[DFT-LDA] ZrO2 in the tetragonal P42/nmc structure with Y replacing 6.25% of the cations, charge-balanced by vacancies on 1.56% of the O sites, clamped to the polar phase's (001) plane at -1% biaxial strain, in its own lowest orientation, one quasi-random Zr30Y2O63 cell (remark: not checked against measurements): orientationally averaged ε∞ = 5.49
[DFT (r2SCAN)] N4 Si3 (P6_3/m), β-Si3N4-type structure, in tension along [2-1-13], other stresses relaxed: shortest interatomic distance d(Si–N) at the highest stress for pairs that were neighbours before straining = 1.73 Å, max. Si-N interatomic distance at max. stress (zero-strain neighbor list) = 1.87 Å
[DFT (r2SCAN)] N3 Ta4 (I4/mmm), Cu_Ta center, an ordered alloy, the lowest of the inequivalent sites (remark: not checked against measurements): solution energy of Cu relative to bulk Cu and bulk Ta = 1.61 eV
[ωB97X-D3(BJ)] association complex formed by WO2Cl2 and AlH3 in the gas phase before they exchange ligands to yield WH(O)2Cl and AlH2Cl, singlet: entropy change from the isolated reactants at 298 K and 1 bar = -147.1 J/(mol K), bond length d_W–Al of the additional bond between the two reacting species = 2.82 Å, Mayer bond index of the additional W–Al bond joining the two reactants = 0.23, bond length d_O–Al of the additional bond between the two reacting species = 1.81 Å, Mayer bond index of the additional O–Al bond joining the two reactants = 0.75, total Hirshfeld charge of the reactant 1 fragment = -0.09 e
[r2SCAN+rVV10] clean molybdenum (110) surface, reaction Mo(CO)6 → Mo(CO)5* + CO* at a full inhibitor layer of trimethoxy(propyl)silane (bound by Si(nPr)(OMe)3 → SiC5H13O2* + CH2O* + ½ H2; 2.0 per nm²), 1.54 nm² cell (remark: not checked against measurements; other bonds change too; the inhibitors move aside, over an unknown barrier): energy of the adsorbed products relative to the separated reactants = -2.87 eV
[ωB97M-V//PBE0-D3(BJ)] gas-phase reaction Ba(NEt2)2 → Ba(NHEt)(NEt2) + C2H4 (remark: not checked against measurements): heat of reaction at 298 K (ΔH, negative if exothermic) = 79.8 kJ/mol, Gibbs free energy of reaction at 298 K and 1 bar = 30 kJ/mol, Gibbs free energy of reaction at 500 K and 1 bar = -5 kJ/mol, Gibbs free energy of reaction at 700 K and 1 bar = -40 kJ/mol
[HSE06 on r2SCAN geometries] a-InGaZnO (In:Ga:Zn = 3:2:1), O atom (neighbours Ga at 1.82 Å (which has 3 O), In at 2.12 Å (5 O), In at 2.24 Å (6 O); 2.9 Å from the defect) at an O vacancy (charge +1; the missing O was bonded to 1 In and 2 Ga; nearest metals Ga at 1.8 Å, Ga at 2.1 Å, In at 2.6 Å, Ga at 3.3 Å and Zn at 3.6 Å) (remark: not checked against measurements; a learned potential made the glass; it may ionize in a larger cell; this form is never the stable one in HSE06): ¹⁷O a_iso = -57.9 MHz, principal ¹⁷O HFCC (smallest in magnitude) = -45.6 MHz, intermediate-magnitude principal value of the ¹⁷O hyperfine tensor = -46.8 MHz, largest-magnitude principal value of the ¹⁷O hyperfine tensor = -81.2 MHz
[B2GP-PLYP-D3(BJ)//ωB97X-D3(BJ)] gaseous InCl(NEtMe), name: chloro(ethylmethylamido)indium (remark: not checked against measurements; the ion is at best metastable): adiabatic IE with rearrangement upon ionization = 6.95 eV
[transition-state theory on r2SCAN+rVV10] amorphous TiO2 with 4.1 OH per nm², H2O adsorbed on a full inhibitor layer of trimethoxy(propyl)silane (bound by Si(nPr)(OMe)3 + H* → SiC5H13O2* + CH4O; 2.0 per nm²), 1.46 nm² cell, gas at 10 Pa (remark: this method missed its lab check on layers' densities and losses; one patch of a glass that a learned potential made; the reference surface relaxed to a lower form): log10 of the equilibrium fractional coverage by the intact molecule at 250 °C, ignoring reactions = -3.7
[DFT (r2SCAN)] vacancy-compensated Mg-doped Pca2₁ ZrO2, Mg on 3.12% of cation sites and vacancies on 1.56% of O sites, (111) film at +2% biaxial strain, one quasi-random Zr31MgO63 cell, uniform polarization reversal through the tetragonal structure (remark: not checked against measurements): polarization switching barrier = 19.9 meV per formula unit, energy difference between the reversed and initial states at fixed dopant positions = 5.6 meV per formula unit, Ps along c (ΔP/2) = 40.7 μC/cm2
[CCSD(T)//ωB97X-D3(BJ)] the gas-phase dissociative electron attachment e⁻ + ZnH(CF3) → ZnH⁻ + CF3 (remark: not checked against measurements): thermochemical threshold Eth(0 K) = 2.47 eV
[r2SCAN+rVV10] freestanding (110)-oriented film of rocksalt MgO (Fm-3m, 10 cation layers thick), 2×2 cell, with 1 H2O taken up on each face per 50 Å² cell (remark: not checked against measurements): avg. cation Bader charge, cation layer no. 1 from surface, avg. of both faces = 1.66 e, avg. cation Bader charge, cation layer no. 2 from surface, avg. of both faces = 1.66 e, avg. cation Bader charge, cation layer no. 3 from surface, avg. of both faces = 1.67 e, avg. cation Bader charge, cation layer no. 4 from surface, avg. of both faces = 1.67 e, avg. cation Bader charge, cation layer no. 5 from surface, avg. of both faces = 1.67 e
[r2SCAN on r2SCAN+rVV10 geometries] O(2×2)/Ru(0001) surface with hcp-site O at 1/4 ML coverage, surface O atom (bonded to 2 Ru, and to Si of the adsorbate; 0.5 Å above the adsorbate-free surface's top heavy atom) beside reacted Si2Cl6 (split into Cl4Si2 (on O and Ru) and 2 × Cl (on Ru)), coverage 0.99 per nm² (remark: other products may be lower): ground-state Bader charge of O = -1.35 e, Bader charge on O in the core-hole state, including the charge of the hole = -0.88 e
[vdW-DF2] tricarbonyl(2,3-dimethylbutadiene)ruthenium adsorbed on bare TiN(100), coverage 0.86 per nm², intact (remark: the same calculation in r2SCAN+rVV10 missed its lab check): E_ads (negative for stable adsorption) = -1.03 eV
[RPBE] Zn at the coincidence interface of Mo(001) with TiN(001), one solute atom per 0.79 nm², matched at 8:9 surface cells, rotated by 45°, TiN strained by -0.7% and -0.7% (remark: the same calculation in r2SCAN missed its lab check; an idealized interface, with no sites tried inside the TiN): free-surface minus interface segregation energy per solute atom (Rice-Wang, negative = embrittling), with the solute on the TiN fracture surface = 1.97 eV
[ωB97M-V/C-PCM//B3LYP-D4 with no outer waters] the aqueous equilibrium [TiO(H2O)5]²⁺ + C4H6O6 ⇌ [TiO(C4H6O6)(H2O)4]²⁺ + H2O, ligand, in any protonation state: L-tartrate (remark: not checked against measurements, and ωB97M-V/SMD's mean absolute error on binding constants is 8.1 log units): base-10 logarithm of the equilibrium constant at 25 °C = -3.2
[PBEsol on HSE06 geometries] 4H-SiC (P63mc), Cu on Si's site, 4H polytype, charge +1, spin 1, on the hexagonal site of Si, about C1 symmetry, nucleus: Si with 4 C at 1.86 to 1.89 Å, 1.86 Å from the atom with the most spin: net spin within the atom's Voronoi cell = 0.014 electrons
[B2GP-PLYP-D3(BJ)//ωB97X-D3(BJ)] gas-phase ion-pair formation e⁻ + TiMeF3 → TiMeF2⁺ + F⁻ + e⁻ (remark: not checked against measurements): thermochemical threshold Eth(0 K) = 11.03 eV
[DFT (r2SCAN)] monoclinic ZrO2 (P2_1/c), Ga_Zr-V_O pair, charge +1, on the O site with 3 Zr at 2.05 to 2.16 Å (remark: such values missed their lab check, which had only other elements): initial-state Zr 3d core-level binding energy shift relative to the pristine crystal for an atom 2.7 Å from the defect center = 0.37 eV, initial-state Zr 3d core-level binding energy shift relative to the pristine crystal for an atom 2.8 Å from the defect center = 0.29 eV, initial-state Zr 3d core-level binding energy shift relative to the pristine crystal for an atom 3.7 Å from the defect center = 0.38 eV, zirconium 3d initial-state core-level shift (CLS) in binding energy with respect to the pristine crystal, for the one atom with the lower value among 2 inequivalent types 4.0 Å from the center of the defect = 0.03 eV, initial-state Zr 3d core-level binding energy shift relative to the pristine crystal for an atom 4.0 Å from the defect center (higher value of 2 inequivalent site types at that distance) = 0.38 eV
[ωB97M-V//ωB97X-D3(BJ)] gaseous WOCl4(NHMe2), name: tetrachloro(dimethylamine)oxotungsten: weight of Cl-centered 3p orbitals in the vertical-ionization hole orbital = 100 %, r.m.s. radius of the orbital that loses an electron on vertical ionisation = 2.4 Å
[harmonic transition-state theory on r2SCAN+rVV10//rev-vdW-DF2] breakdown of Al(CH3)Cl2 already adsorbed on tungsten (110) into AlCl2* and CH3* (remark: the same calculation in rev-vdW-DF2 missed its lab check on barriers; no saddle, as the path falls straight to the products): log10 k_fwd (s⁻¹) at 200 °C = 9.7, log10 k_fwd (s⁻¹) at 300 °C = 10.1, log10 k_fwd (s⁻¹) at 400 °C = 10.3, common logarithm of the reaction probability per molecule striking the surface from the gas at 300 °C = 0.0
[harmonic transition-state theory on rev-vdW-DF2] elementary step CH3NHCH2* + * → CH3NHCH* + H* on Ni(111) (remark: this method missed its lab check on barriers): log10 k_fwd (s⁻¹) at 200 °C = 8.2, log10 k_fwd (s⁻¹) at 300 °C = 9.0, log10 k_fwd (s⁻¹) at 400 °C = 9.6, log10 kb (s⁻¹ per site, unit coverages) at 300 °C = 7.9
[r2SCAN+rVV10] ZB AlN containing 12.5% zinc and 12.5% hafnium (cation basis), stress-free, one quasi-random Al36Zn6Hf6N48 cell: average AIM (Bader) charge of Al = 2.49 e, average AIM (Bader) charge of Hf = 2.29 e, average AIM (Bader) charge of Zn = 1.06 e, average AIM (Bader) charge of N = -2.29 e
[scalar-relativistic r2SCAN] an isolated pair of neutral Pd and Pb atoms, lowest electronic state found, spin-unrestricted: ⟨S²⟩ at 1.5 Å = 2.01, ⟨S²⟩ at 1.6 Å = 2.01, ⟨S²⟩ at 1.8 Å = 0.00, ⟨S²⟩ at 2 Å = 0.00, ⟨S²⟩ at 2.2 Å = 0.00, ⟨S²⟩ at 2.4 Å = 0.00